Calculations on the tetragonal NdRh₂P₂ (100) surface (space group P4/nmm) (slab thickness = 4.1 Å) with DFT-PBEsol yield a DOS within ~0.2 eV of EF of 1.845 states/eV per atom, an electron spin polarization in an energy window around EF of 48.24 % and a largest atomic spin magnetic moment of 3.096 μB.